Computed values

| Crystal | Method | Remark | D_0 [eV] |
|---|---|---|---|
| splitting of a free WF3 molecule into neutral WF2 and F fragments | PBE0-D3(BJ)//ωB97X-D3(BJ) | not checked against measurements; a ground state's spin is unsure | 5.42 |